{"compound": "the aqueous cleavage of the Si-O bond of Si(OH)2F-OSiH3 (a cluster model of SiO2) by HF with acetic acid", "system": "3 further explicit waters, etchant at 1 mol/L, its parts already together, associative path", "method": "B3LYP-D4/C-PCM", "remark": "this method missed its lab check", "Gibbs free energy at 25 °C of the upper point relative to the lower point (points taken from the ωB97M-V barrier) [kJ/mol]": 38.2}
{"compound": "pair of neutral Fe and Ge atoms in vacuum", "system": "lowest electronic state found, relative to the separate atoms", "method": "scalar-relativistic ωB97M-V", "remark": "not checked against measurements", "interaction energy at a separation of 0.25 Å [eV]": 8743.6, "interaction energy at a separation of 0.3 Å [eV]": 5688.1, "interaction energy at a separation of 0.35 Å [eV]": 3911.7, "interaction energy at a separation of 0.4 Å [eV]": 2644.5, "interaction energy at a separation of 0.45 Å [eV]": 1824.2, "interaction energy at a separation of 0.5 Å [eV]": 1296.5}
{"compound": "pair of neutral Cl and Sr atoms in vacuum", "system": "lowest electronic state found, head-on collision, by centre-of-mass energy", "method": "scalar-relativistic LDA", "remark": "not checked against measurements", "classical turning point at 1000 eV [Å]": 0.535, "classical turning point at 3000 eV [Å]": 0.3613}
{"compound": "decomposition of surface-bound Al(CH3)F to surface-bound Al(CH3) and fluorine adatom on Rh(211)", "method": "RPBE//rev-vdW-DF2", "E_a from the adsorbed reactant [eV]": 0.57}
{"compound": "the gas-phase dissociative ionization e⁻ + Fe(O2CH) → Fe⁺ + O2CH + 2 e⁻", "method": "B2GP-PLYP-D3(BJ)//ωB97X-D3(BJ)", "remark": "not checked against measurements; a ground state's spin is unsure", "thermodynamic threshold energy at 0 K [eV]": 11.62}
{"compound": "Ni vacancy on Ni/Si-terminated δ-Ni2Si(101)", "system": "ideal cut, lowest-energy termination", "method": "DFT (r2SCAN)", "remark": "not checked against measurements", "attempt frequency ν_0 (Vineyard) across [010] [THz]": 300, "magnitude of the imaginary frequency at the saddle point, across [010] [THz]": 3.6}
{"compound": "(111) slab in vacuum with 5 cation layers cleaved from bulk cubic ZrO2 (space group P-43m)", "system": "at +1.5% biaxial strain, bare, held to its symmetry", "method": "LDA on r²SCAN+rVV10 geometries", "remark": "not checked against measurements; keeps its phase only while its symmetry is held", "specific surface energy (mean of both faces, relative to the equally strained crystal) [J/m²]": 1.48, "energy with respect to strain-free monoclinic bulk (P21/c) [meV per cation]": 523.5, "absolute vacuum-level difference between the two surfaces [eV]": 0.08}
{"compound": "interstitial hydrogen near the interface between SiO2 and Si(110)", "system": "0.0 Å into the Si from interface 2, bonded to 1 O at charge +1, bonded to 1 Si at charge -1, Fermi level at the VBM of Si, against H2 molecules", "method": "hybrid DFT (HSE06)", "remark": "one site in one model; its depth differs with its charge; not checked against measurements", "E^f (q = +1) [eV]": 0.33}
{"compound": "O-covered Mo(110) (0.50 ML, threefold sites, 2×1)", "system": "C atom (bonded to 3 H and C; one of 3 alike) of intact adsorbed tBuCOOH, coverage 0.89 per nm²", "method": "RPBE ΔSCF on r²SCAN+rVV10 geometries", "remark": "its lab check passed, but had no case like this; the hole is probably overscreened in this small cell; a charge-transfer final state, so the main line may lie higher", "C 1s BE (vs. E_F, one-point calibration to experiment) [eV]": 285.62}
{"compound": "N adatom on Cu(111)", "method": "transition-state theory on RPBE with r²SCAN+rVV10's prefactor", "remark": "the same calculation in r2SCAN+rVV10 missed its lab check on barriers", "single-path hopping rate in the most favorable direction at 25 °C [s⁻¹]": 2.4e+08, "single-path hopping rate in the most favorable direction at 100 °C [s⁻¹]": 2.1e+09, "single-path hopping rate in the most favorable direction at 250 °C [s⁻¹]": 2.4e+10, "single-path hopping rate in the most favorable direction at 400 °C [s⁻¹]": 9.6e+10}
{"compound": "the gas-phase reaction Hf(OMe)3(SMe) → Hf(OMe)3 + SMe", "method": "a collision-limit estimate on ωB97M(2)//PBE0-D3(BJ)", "remark": "not checked against measurements", "upper bound on log10(k∞/s⁻¹) at 200 °C": -20.8, "upper bound on log10(k∞/s⁻¹) at 300 °C": -13.6, "upper bound on log10(k∞/s⁻¹) at 400 °C": -8.5}
{"compound": "amorphous In-Zn oxide (In:Zn = 1:3)", "system": "Zn atom (neighbours O at 1.88, 1.99, 2.03 and 2.08 Å; nearest metal Zn at 2.94 Å; 3.68 Å from the defect) at an O vacancy (charge +2; the missing O was bonded to 4 In; nearest metals In at 2.2 Å, In at 2.5 Å, In at 2.6 Å, In at 2.6 Å and Zn at 2.9 Å)", "method": "r²SCAN ΔSCF", "remark": "not checked against measurements; a learned potential made the glass; without the cell's charged background, about 0.2 eV higher per unit of positive charge", "Zn 2p binding energy relative to the average for zinc in the defect-free film [eV]": 0.09}
{"compound": "out-diffusion of carbon at the stepped (211) surface of iridium", "system": "1.4 C atoms/nm², from its most stable site up to 2.15 Å deep to that on the surface", "method": "BEEF-vdW on rescaled rev-vdW-DF2 geometries", "overall barrier height excluding zero-point energy [eV]": 0.06}
{"compound": "amorphous InGaZnO4", "system": "O atom (bonded to 1 In and 2 Zn; 3.16 Å from the defect) at an O vacancy holding one H (charge -1; as H on metal; the missing O was bonded to 1 In and 3 Zn; nearest metals Zn at 1.7 Å, Zn at 1.9 Å, Zn at 2.6 Å, In at 3.1 Å and Ga at 3.3 Å)", "method": "DFT (r2SCAN)", "remark": "such values missed their lab check; a learned potential made the glass; metals trap two of the electrons, and in HSE06 such forms are almost never as stable as charge +1", "nuclear quadrupole coupling constant C_Q of ¹⁷O [MHz]": 5.05, "EFG asymmetry parameter η": 0.65}
{"compound": "the reaction Ru(CO)2* → Ru(CO)* + CO* on Ru(0001) precovered with 3.9 N per nm²", "system": "1.02 nm² cell", "method": "rev-vdW-DF2", "remark": "the barrier may be too high, as the path starts above the reactants' lowest state; the search may have missed a lower arrangement of the layer", "ruthenium-carbon distance in the activated complex (bond being broken) [Å]": 3.13, "Bader charge on the adsorbate in the transition state (net) [e]": -0.19, "change in forward activation energy on including zero-point energy [eV]": -0.05}
{"compound": "bare W(110) against amorphous Si3N4 having 4.3 NH2 and 4.3 NH sites per nm²", "system": "initial uptake of HfI4 after the inhibitor butanal (100 Pa; a layer with a one-molecule gap in each cell wherever it stays), precursor at 10 Pa", "method": "transition-state theory on optB88-vdW//r²SCAN+rVV10 (no better than guessing on published processes)", "remark": "r2SCAN+rVV10 missed its lab check on sticking probabilities; first steps on ideal surfaces, not a film's selectivity; one patch of a glass that a learned potential made; the slab has a lower form; this approach missed its lab check on selectivity; uptake on Si3N4 may be too high; uptake on W(110) may be too low", "log10(R_W(110)/R_Si3N4) for uptake at 150 °C": 0.0}
{"compound": "the reaction SiCl* + H* → HCl* + Si* on Si-terminated NbSi2(10-12)", "method": "optB88-vdW//rev-vdW-DF2", "remark": "not checked against measurements", "energy of reaction with all species adsorbed separately [eV]": 1.46}
{"compound": "bilayer of WSSe (S-W-Se from the bottom) on MoSe2 midway between AbA BaB and AbA CbC stacking", "system": "sites lettered from the bottom, anions in capitals, strained to a common lattice", "method": "rev-vdW-DF2 in Quantum ESPRESSO on VASP's geometries", "remark": "not checked against measurements; sensitive to the choice of valence shells", "total energy relative to the AbA BaB configuration [meV per unit cell]": 20.41}
{"compound": "AlN", "space_group": "P6_3mc", "system": "lattice N atom given an initial recoil energy, wurtzite structure, bonded to 4 Al, 192-atom cell at 0 K, kicked along [-0.37 1 -0.63 0.32], 20° from pointing at a bonded neighbour, on a line that passes 0.7 Å from the Al atom 1.8 Å ahead, one trajectory after a recoil of 39.1 eV", "method": "DFT (r2SCAN)", "remark": "not checked against measurements", "max. PE over trajectory frames (perfect lattice taken as zero) [eV]": 30.49}
{"compound": "gas-phase insertion reaction of SiF2 with SiCl4 giving SiCl3SiClF2", "method": "ωB97X-D3(BJ)", "r(Si···Cl) in the product (cleaved bond) [Å]": 3.56, "Mayer bond index for the cleaved Si-Cl bond in the product": 0.03, "Si-Si distance (new bond in the product) [Å]": 2.31, "Si-Si Mayer bond order (new bond in the product)": 0.90, "length of the new silicon–chlorine bond in the reaction product [Å]": 2.02, "Mayer bond order (MBO) of the newly formed Si–Cl bond in the product": 1.24}
{"compound": "gaseous SiCl2(OtBu)⁻", "system": "singlet, anion of: (tert-butoxo)dichlorosilicon", "method": "ωB97X-D3(BJ)", "distance from central Si to ligand Cl [Å]": 2.257, "Si–O distance [Å]": 1.677, "Cl-Si-Cl bond angle [deg]": 95, "Cl–Si–O angle [deg]": 101}
{"compound": "aqueous reaction in which the HO2⁻ anion oxidizes the germanium–tin bond of the GeSn model cluster GeH3-SnH3", "system": "3 further explicit waters, etchant at 1 mol/L, one-step oxidation", "method": "ωB97M-V/SMD//B3LYP-D4", "remark": "this method missed its lab check", "gas-phase electronic contribution to the activation free energy at 25 °C [kJ/mol]": -8.5, "continuum solvation component of the Gibbs free energy barrier at 25 °C [kJ/mol]": 64.2, "ZPE correction to the activation free energy at 25 °C [kJ/mol]": 3.2, "ΔH‡_thermal (25 °C, excl. ZPE) [kJ/mol]": 1.2, "activation entropy term −TΔS‡ at 25 °C [kJ/mol]": 47.5}
{"compound": "NH2/NH-terminated β-Si3N4(0001) (6.0 NH2/nm², 6.0 NH/nm²)", "system": "etch step (*N)2(*NH)GeF + HF(g) + H2O(g) → (*N)2GeF2···*NH2 + H2O(g) (HF adding across the Ge-N back bond (to *NH), with H2O as the proton's relay; Ge in place of the reacting Si atom), 1.50 nm² cell", "method": "HSE06-D3(BJ)//r²SCAN+rVV10 with a ωB97M-V cluster correction", "remark": "r2SCAN+rVV10 missed its lab check on barriers", "activation barrier relative to the adsorbed reactants [eV]": 1.29, "barrier height relative to the separated reactants [eV]": 0.16, "activation energy of the reverse reaction starting from the adsorbed products [eV]": 0.78, "largest forward energy span between any two states of the reaction profile, including desorption [eV]": 1.29}
{"compound": "aqueous [Ru(C3H6NO2)(H2O)4]²⁺", "system": "octahedral, doublet, ligand bound by 1 amine N and 1 carboxyl O; ligand, in any protonation state: β-alaninate", "method": "ωB97M-V/SMD//B3LYP-D4 with no outer waters", "Ru partial atomic charge (IAO) [e]": 1.35, "intrinsic atomic orbital charge on the β-alaninate ligand [e]": -0.24, "average H2O ligand charge (IAO) [e]": 0.22, "maximum hydrogen IAO charge [e]": 0.454, "Ru atomic spin density": 0.91}
{"compound": "zinc-blende Si0.5Ge0.5", "system": "Ge vacancy, an ordered alloy, charge -1, spin 1/2, about Cs symmetry, nucleus: Si with 4 Ge at 2.40 to 2.43 Å, 4.14 Å from the atom with the most spin", "method": "hybrid DFT (HSE06)", "remark": "a lower, rearranged state exists; the state is in doubt; the ground state is unsure; the isotropic part lacks core polarization", "²⁹Si isotropic hyperfine coupling constant [MHz]": -26.5, "anisotropic ²⁹Si hyperfine constant b (A∥ = a + 2b) [MHz]": -4.86}
{"compound": "hydroxylated monoclinic HfO2(-111), with 2.3 terminal OH and 2.3 bridging OH per nm²", "system": "surface Hf atom (bonded to 7 O; 1.8 Å below the adsorbate-free surface's top heavy atom) beside intact adsorbed HfCl4, coverage 0.76 per nm²", "method": "r²SCAN ΔSCF on r²SCAN+rVV10 geometries", "remark": "its lab check passed, but had no case like this; partly dissociated, with a bond stretched by over 18%; its calibration, in a metal, may not carry over; at best metastable, as a reacted form is lower; a bond of the surface opens; less sure for a transition metal in a compound", "Hf 4f7/2 BE (vs. E_vac of the adsorbate-free surface, one-point calibration to experiment) [eV]": 21.32}
{"compound": "aqueous SiH2(OH)-Ge(SiH3)3 + OH⁻ reaction (Si–Ge cleavage, SiGe cluster model)", "system": "3 further explicit waters, etchant at 1 mol/L, direct path with no adduct", "method": "PBE0-D3(BJ)/SMD//B3LYP-D4", "remark": "this method missed its lab check; the change with temperature is unreliable; ωB97M-V's barriers for Ge and SiGe are far above those from measured etch rates", "log10 of the reaction rate per bond in 1/s from the Eyring equation at 80 °C with 1 M etchant": 3.2}
{"compound": "the aqueous cleavage of the Si-N bond of Si(NH2)(OH)2-N(SiH3)2 (a cluster model of silicon nitride) by H3PO4", "system": "3 further explicit waters, etchant at 1 mol/L, associative path", "method": "ωB97M-V/SMD//B3LYP-D4", "remark": "this method missed its lab check; the change with temperature is unreliable; probably overstates the barrier, as another protonated group would leave first; ωB97M-V's Si-N barriers are far below those from measured etch rates", "Gibbs free energy of activation ΔG‡ at 80 °C for the greatest climb from the reactants or any previously reached minimum [kJ/mol]": 48.9, "log10 of the reaction rate per bond in 1/s from the Eyring equation at 80 °C with 1 M etchant": 5.6, "Gibbs free energy of activation ΔG‡ at 160 °C for the greatest climb from the reactants or any previously reached minimum [kJ/mol]": 59.3, "log10 of the reaction rate per bond in 1/s from the Eyring equation at 160 °C with 1 M etchant": 5.8}
{"compound": "interstitial-type H defect near the boundary of non-crystalline HfO2 on non-crystalline In3GaZn2O8", "system": "5.6 Å into the amorphous HfO2 from interface 2, bonded to 1 Hf + 1 O at charge +1, bonded to 2 Hf at charge -1", "method": "DFT (r2SCAN)", "remark": "one site in one model; one charge is only metastable; the same calculation in HSE06 missed its lab check", "(+1/-1) charge transition level above the VBM of amorphous In3GaZn2O8 [eV]": 2.51}
{"compound": "amorphous In-Zn oxide (In:Zn = 1:5)", "system": "H that isn't a hydroxyl's at interstitial H (charge 0; with a neutral H atom or a hole on O)", "method": "LAK on r²SCAN geometries", "remark": "a learned potential made the glass; such forms are almost never the stable ones; some sites aren't minima in HSE06; some sites ionize in HSE06", "⟨a_iso(¹H)⟩ over 10 sites [MHz]": 593, "minimum isotropic ¹H hyperfine coupling constant over 10 sites [MHz]": 235, "A_iso(¹H) (maximum of 10 sites) [MHz]": 905, "variability (1 SD) of the Fermi contact term of the ¹H hyperfine interaction across 10 sites [MHz]": 190}
{"compound": "methylated amorphous SiO2 with 2.8 Si-CH3/nm² and 1.4 OH/nm² (model of SiOCH)", "system": "reaction O-[C3H9Si]* + Ta(NMe2)5 → O-Ta(NMe2)4* + [C3H9Si]NMe2 (Ta(NMe2)5 = pentakis(dimethylamido)tantalum) at a full inhibitor layer of (dimethylamino)trimethylsilane (bound by SiMe3(NMe2) + H* → SiC3H9* + C2H7N; 0.7 per nm²), 1.45 nm² cell", "method": "HSE06-D3(BJ)//r²SCAN+rVV10", "remark": "not checked against measurements; one patch of a glass that a learned potential made; the slab may have a lower form", "E(adsorbed products) − E(separated reactants) [eV]": -0.70}
{"compound": "gas-phase reaction CF3I → CF3 + I", "method": "r²SCAN-D4//PBE0-D3(BJ)", "bond dissociation enthalpy (BDE) at 298 K [kJ/mol]": 209.2}